Simulation summary

Calculations on a surface Si atom (bonded to 2 Si and Ge, and to O of the adsorbate; 3.4 Å below the adsorbate-free surface's top heavy atom) beside adsorbed atomic O on Cl/Si0.5Ge0.5(100)-(2×1) with two Cl per dimer, one on each atom (adsorbed at a surface density of 0.82 × 10¹⁴ per cm²) with r2SCAN+rVV10 (remark: one random arrangement of the alloy; a bond of the surface opens) yield a shortest bond length Si-Si of 2.36 Å, a longest bond length Si-Si of 2.37 Å, a bond length Si-Ge of 2.38 Å and a bond length Si-O (to the adsorbate) of 1.65 Å. Calculations on Si on Ga's site next to a vacancy of Ga in zinc-blende GaP in F-43m (charge +1, spin 3/2, about Cs symmetry, nucleus: P with 3 Ga at 2.35 to 2.36 Å, with the most spin) with PBEsol on HSE06 geometries (remark: the ground state is unsure; not a gapped ground state in this method) yield a net spin on the atom (in its Voronoi cell) of 0.502 electrons. With r2SCAN+rVV10, we obtain for the reaction Al-O + H2 → Al-H + H-O of one molecule with one Al-O bond in a-HfAl2O5 (for one 1.8 Å Al–O bond chosen for its low-energy transition state, attacked Al coordinated by 4 O, leaving O by 3 Al, Al–O–Al angles 120° and 131° to that bond) (remark: barely checked against measurements; a learned potential made the glass; other bonds change too; probably about 0.2 eV too low, to judge by coupled cluster on molecules; the search is unsure in glasses with a metal; includes a lasting rearrangement of the glass) a transition-state energy (relative to the free gas and the empty glass) of 0.72 eV. Calculations on Gd substituting for Y (GdY) in Y3Al5O12 garnet with DD-RSH-CAM (remark: a further charge may be stable) yield an only stable charge of 0.00 e. With r2SCAN with HSE06 band edges, we obtain for a F interstitial (F_i) in Zn2SnO4 in P4_122 (remark: a lower state may be missing; such peaks were too low in GaN) an emission peak if radiative (electron capture at charge 0) of 1.43 eV. With r2SCAN on HSE06 geometries, we obtain for the Hf-Hf pair (HfLa–HfLa) in A-type La2O3 (charge -1, spin 1/2, about C1 symmetry, nucleus: Hf with 6 O at 2.10 to 2.17 Å, part of the defect, 3.79 Å from the atom with the most spin) (remark: this charge is never the stable one; the cell is far too small for this state) a net spin on the atom (in its Voronoi cell) of 0.003 electrons. With rev-vdW-DF2, we obtain for an ordered monolayer of the phosphonic acid C11H26NO3P (R-PO(OH)2 → RPO3H* + H*, R = 11-aminoundecyl, H* on a surface anion) on clean AlN(10-10) surface (molecules packed at 2.59 per nm², 2 to a cell) (remark: this kind of calculation missed its lab check; such tilts were far too large; protons moved, so the layer isn't quite the equation's product) a mean tilt of the tails from the surface normal of 63 degrees. With r2SCAN+rVV10, we obtain for the ligand transfer F* + Hacac → acac* + HF, which hands acac to a top Li atom (originally bonded to 5 F) on LiF(100) (lateral cell area of 1.18 nm²) (remark: this method missed its lab check on barriers; a higher saddle may lie on the way; a lower path may exist; includes a rearrangement after desorption; the barrier may be largely the molecule's release from another site; the saddle may be that of another motion) an overall barrier (largest rise from any state to a later one, desorption included) of 2.14 eV. With PBEsol ΔSCF on r2SCAN geometries, we obtain for Si on Al's site next to a vacancy of Al in rhombohedral LaAlO3 in R-3c (charge -2, atom: O with 1 Al at 1.81 Å and 4 La at 2.40 to 2.71 Å, 2.0 Å from the defect) (remark: such values missed their lab check) a core-level O 1s binding-energy shift (relative to the perfect crystal) of -1.01 eV. With HSE06, we obtain for Mn on Ti's site in cubic SrTiO3 in Pm-3m (remark: this charge state isn't settled) a distance from the Mn atom to its nearest neighbour, O (charge +3) of 1.83 Å, a displacement of the Mn atom from the lattice site (charge +3) of 0.02 Å, a distance from the Mn atom to its nearest neighbour, O (charge 0) of 1.91 Å, a displacement of the Mn atom from the lattice site (charge 0) of 0.00 Å, a distance from the Mn atom to its nearest neighbour, O (charge -1) of 1.93 Å and a displacement of the Mn atom from the lattice site (charge -1) of 0.00 Å. Calculations on a Zn atom (bonded to 4 O; 3.06 Å from the defect) at interstitial H (charge +1; as a hydroxyl; nearest metals Zn at 2.6 Å, Zn at 2.6 Å, Zn at 2.7 Å, Zn at 3.1 Å and Ga at 3.4 Å) in amorphous ternary oxide containing gallium and zinc in a mole ratio of 1 to 5 with r2SCAN (remark: such values missed their lab check; a learned potential made the glass; includes a lasting rearrangement of the glass) yield a quadrupole coupling C_Q of ⁶⁷Zn of 23.6 MHz and a field-gradient asymmetry η of 0.46. With HSE06 on r2SCAN geometries, we obtain for a Zn atom (bonded to 5 O; to 4 O without the defect; 2.49 Å from the defect) at interstitial H (charge -1; as a hydroxyl; nearest metals Zn at 2.5 Å, Zn at 2.6 Å, Ga at 2.7 Å, Zn at 2.7 Å and Ga at 2.7 Å) in amorphous ternary oxide containing gallium and zinc in a mole ratio of 1 to 2 (remark: such values missed their lab check; a learned potential made the glass; metals trap two of the electrons, and in HSE06 such forms are almost never as stable as charge +1; includes a lasting rearrangement of the glass) a quadrupole coupling C_Q of ⁶⁷Zn of -27.5 MHz. Calculations on thermal HfSi ALD (HfF4 → SiH3CH3) on the Si-terminated (210) face of HfSi (axis convention b < c < a) (doses: 10 Pa for 2 s then 100 Pa for 10 s, with 5 s purges) with a mean-field microkinetic model on rev-vdW-DF2 (worse than guessing on published processes) (remark: this model missed its lab check; saturation is unsure, as dense layers rebuild the surface; no growth of HfSi, with solid SiC favoured; that may be false, as this functional puts deposition too far uphill; growth may be false, as a reactant would probably just condense) yield a net Hf growth per cycle (100 °C) of 0.00 atoms/nm², a net Si growth per cycle (100 °C) of 0.00 atoms/nm², a net Hf growth per cycle (200 °C) of 0.00 atoms/nm² and a net Si growth per cycle (200 °C) of 0.00 atoms/nm². With HSE06 on r2SCAN geometries, we obtain for W on Si's site at the 90° Shockley partial in Si in Fd-3m (Burgers vector 1/6⟨112⟩, line along ⟨110⟩, glide plane (111), core structure: glide set, with the single-period reconstruction, one defect per 15.4 Å of line) (remark: the same calculation in r2SCAN missed its lab check; the clean core has a lower form, which was corrected for) a binding energy to the dislocation (positive if they attract, charge 0) of 1.22 eV and a binding energy to the dislocation (positive if they attract, charge -1) of 1.69 eV. Calculations on the reaction Se-Se + HCl → Se-Cl + H-Se of one molecule with one Se-Se bond in a-GeSe2 (at one 2.34 Å bond picked for a low transition state and for a low product, with the attacked Se bonded to 1 Se and 1 Ge, and the leaving Se to 1 Se and 1 Ge at an angle of 101° to the bond) with r2SCAN+rVV10 (remark: a learned potential made the glass; counted from a lower form of the glass) yield a zero-point correction to the energy of the molecule beside the bond before it reacts (relative to the free gas and the empty glass) of 0.04 eV. With TASK on r2SCAN geometries, we obtain for Zn2SnO4 (P4122) with F at 1.56% of the O positions and a dopant density of 7.7×10^20 cm^-3 (neutral dopants in a periodic cell, adjacent to 3 Zn and 1 Sn, pure-host r2SCAN lattice, point group 1 at the site, spin-orbit coupling excluded) (remark: the same calculation in HSE06 missed its lab check; another form is close in energy, and other methods may prefer it) an optical effective mass along c (undoped host with as many electrons in rigid bands) of 0.421 m_e and an optical effective mass perpendicular to c (undoped host with as many electrons in rigid bands) of 0.414 m_e. With PBEsol, we obtain for an adsorbed rhenium cluster of 6 atoms on single-layer WS2 (before reaction with the surface) (remark: the same calculation in r2SCAN+rVV10 missed its lab check) an energy of the heaped or upright form less the flat-lying form of -3.13 eV. With rev-vdW-DF2, we obtain for Ru(10-11) with N at the transition state for inward diffusion (N overlayer of areal density 10.6 nm⁻² (7 atoms per cell), most weakly held atom between its optimal sites on the surface and no more than 2.15 Å beneath it, remainder left adsorbed) (remark: the highest saddle may be that of a move along the surface) a height of N above the clean surface's top atoms of 0.35 Å, a distance from N to the nearest Ru of 1.90 Å, a distance from N to the nearest other N of the layer of 2.36 Å and a Bader charge of N of -0.90 e. With r2SCAN+rVV10, we obtain for a slab model of the monoclinic Hf0.5Zr0.5O2 (110) surface (P21/c, free-standing, 8 cation layers) (alternating Hf/Zr layers, coverage of 1 NH3 per 38 Å² surface cell on each side) (remark: not checked against measurements; sensitive to the arrangement of H) a change from the bulk in the spacing between cation layers 1 and 2 (counted from the face with the higher vacuum level) of -16.1 %, a change from the bulk in the spacing between cation layers 2 and 3 (counted from the face with the higher vacuum level) of 7.1 %, a change from the bulk in the spacing between cation layers 3 and 4 (counted from the face with the higher vacuum level) of -5.2 %, a change from the bulk in the spacing between cation layers 4 and 5 (counted from the face with the higher vacuum level) of 3.0 %, a change from the bulk in the spacing between cation layers 5 and 6 (counted from the face with the higher vacuum level) of -5.1 % and a change from the bulk in the spacing between cation layers 6 and 7 (counted from the face with the higher vacuum level) of 6.9 %. With PBEsol, we obtain for diffusion of the pair of substitutional P and a vacancy on Ni sites along the (011) twin boundary in MnP-type NiSi (remark: not checked against measurements; the defect's lowest form includes an antisite, and might come apart) a segregation energy from the same defect in bulk NiSi (negative if bound) of -0.51 eV. With HSE06, we obtain for a Si dangling bond (backed by three Si) near the interface of SiO2 on Si(001) (0.7 Å into the Si from interface 2, total charge +1, reaction: Si-H → bare Si + H in a nearby bond) (remark: one path at one site in one model; this method missed its lab check) an energy of the transition state relative to the neutral passivated site alone and a hole at the valence edge of Si of 2.18 eV. Calculations on RuO4 adsorbed on fluorinated rutile SnO2(110), with 4.7 terminal F and 4.7 bridging F per nm² (coverage 0.78 per nm², intact) with r2SCAN+rVV10 yield a shortest nonbonded distance from adsorbate Ru to surface F of 2.90 Å and a largest change in Ru-O bond length on adsorption of 0.006 Å. Calculations on CO2 adsorbed on amorphous HfO2 with 6.7 F per nm² (molecular adsorption, coverage 0.84 nm⁻²) with ωB97M-V//r2SCAN+rVV10 (remark: not checked against measurements; one small patch, and a learned potential made the glass; the surface is metastable, as it has a lower form; a bond of the surface opens) yield an adsorption energy (negative if bound) of -0.59 eV. Calculations on the vacancy-N pair (VO–NO) in bixbyite In2O3 in Ia-3 (total magnetic moment 1 μB for q = +2 and 0 μB for q = +1, metastable configuration at q = +2) with DD-r2SCAN (remark: one charge is never the lowest (negative U)) yield a mass-weighted displacement ΔQ between the charge states (+2/+1) of 3.54 amu^½ Å and a largest displacement of an atom between the charge states (+2/+1) of 0.32 Å. With r2SCAN, we obtain for mode I cleavage on (0001) in Hf in P6_3/mmc (bulk interplanar distance at the cut d = 2.52 Å) (remark: r2SCAN probably overstates the clean faces' magnetism) a rigid separation energy (at a rigid opening of 0.15 Å) of 0.064 J/m², a rigid separation energy (at a rigid opening of 0.3 Å) of 0.232 J/m², a rigid separation energy (at a rigid opening of 0.45 Å) of 0.474 J/m², a rigid separation energy (at a rigid opening of 0.6 Å) of 0.761 J/m², a rigid separation energy (at a rigid opening of 0.8 Å) of 1.182 J/m² and a rigid separation energy (at a rigid opening of 1.05 Å) of 1.716 J/m². With ωB97M-V/C-PCM//B3LYP-D4, we obtain for the aqueous cleavage of the Si-O bond of Si(OH)3-OSO2OH (a cluster model of SiO2 in sulfuric acid) by HO2⁻ (keeping its O-O bond) (3 additional explicit water molecules, 1 M etchant, associative mechanism) (remark: this method missed its lab check; the change with temperature is unreliable) a log10 of the Eyring rate per bond in s⁻¹ (80 °C, 1 mol/L of etchant) of 4.0. Calculations on the first-order saddle point on the gas-phase protolysis pathway from SiCl4 + PH3 to PH2SiCl3 + HCl (singlet pathway) with ωB97X-D3(BJ) yield a H-Cl distance (forming bond) of 1.83 Å and a H-Cl Mayer bond order (forming bond) of 0.25. Calculations on Mg on Si's site next to interstitial O in β-Si3N4 in P63/m (charge -1, spin 1/2, about Cs symmetry, nucleus: N with 1 O at 1.34 Å, 2 Si at 1.79 Å and 1 Mg at 2.22 Å, 1.34 Å from the atom with the most spin) with HSE06 yield a principal ¹⁴N hyperfine value (smallest in size) of -0.01 MHz, a principal ¹⁴N hyperfine value (middle in size) of -0.13 MHz, a principal ¹⁴N hyperfine value (largest in size) of 44.4 MHz and a core-polarization part of the isotropic ¹⁴N hyperfine coupling of -13.8 MHz. Calculations on the reaction CH3CH2I* → CH3CHI* + H* on Rh(111) precovered with 3.0 CH2CHCH2 per nm² (1.01 nm² cell) with RPBE//rev-vdW-DF2 (remark: the layer rearranges into a higher form than its reference, and a lower one may exist; an adsorbed state may be short-lived; the barrier may be too high, as the path starts above the reactants' lowest state) yield a reverse activation barrier from the separately adsorbed products of 0.31 eV. Calculations on Rh on Ga's site in zinc-blende GaAs in F-43m (net spin 1 μB at charge +1 and 2 μB at charge 0) with DD-r2SCAN (remark: the spin is unsure; such values missed their lab check) yield a vertical emission energy if radiative (electron capture at charge +1) of 0.81 eV, a vertical photoionization energy (electron release from charge 0) of 1.06 eV, a vertical emission energy if radiative (hole capture at charge 0) of 0.29 eV and a vertical photoionization energy (hole release from charge +1) of 0.54 eV. Calculations on an O atom (bonded to 4 In; 3.49 Å from the defect) at interstitial H (charge -1; as a hydroxyl; nearest metals In at 2.5 Å, In at 2.6 Å, In at 2.7 Å, Ga at 2.8 Å and Ga at 3.1 Å) in amorphous In-Ga oxide (In:Ga = 2:1) with r2SCAN (remark: such values missed their lab check; a learned potential made the glass; metals trap two of the electrons, and in HSE06 such forms are almost never as stable as charge +1; includes a lasting rearrangement of the glass) yield a quadrupole coupling C_Q of ¹⁷O of -2.30 MHz and a field-gradient asymmetry η of 0.69. Calculations on the aqueous cleavage of the Si-Ge bond of SiH2(GeH3)-GeH3 (a cluster model of SiGe) by HF2⁻ (no further explicit waters, etchant at 1 mol/L, associative path) with ωB97M-V/SMD//B3LYP-D4 (remark: this method missed its lab check; with so few waters the separated reactants lie too high, so the etchant seems too reactive) yield a Gibbs energy of the reactant complex relative to the separated reactants (25 °C) of 25.2 kJ/mol, a Gibbs energy of the first transition state relative to the separated reactants (Si-F forms, 25 °C) of 61.9 kJ/mol, a Gibbs energy of the first intermediate relative to the separated reactants (adduct, 25 °C) of 55.9 kJ/mol, a Gibbs energy of the second transition state relative to the separated reactants (Si-Ge breaks, 25 °C) of 62.2 kJ/mol, a Gibbs energy of the second intermediate relative to the separated reactants (with the bond broken and a new group on the center, 25 °C) of 51.2 kJ/mol and a Gibbs energy of the third transition state relative to the separated reactants (H transfer, 25 °C) of 55.0 kJ/mol.